First-principles data

| Formula | Symmetry | Case | Theory | Remark | Result |
|---|---|---|---|---|---|
| 2H delafossite copper aluminum dioxide | - | - | HSE06 | - | calculated least direct gap 3.94 eV |
| Ruddlesden-Popper Sr2HfO4 | I4/mmm | - | r²SCAN+rVV10 | - | net moment 0.00 μB per atom |
| calcium pyrovanadate | P-1 | (001) surface plane | band alignment (HSE06, as a correction to r²SCAN) | about 0.3 eV less on a face of like energy | barrier for electrons from cubic SiC by HSE06 1.12 eV; limiting barrier from cubic SiC by HSE06 at the most stable face 1.12 eV |
| CaMoN2 | P63/mmc | - | r2SCAN | - | bulk modulus 235 GPa |